DFT results

According to MACE-MPA-0 (machine-learned potential), AlB3As4 (#215) (-4.5% biaxial strain parallel to (001)) has a volume of 15.3 Å^3/atom.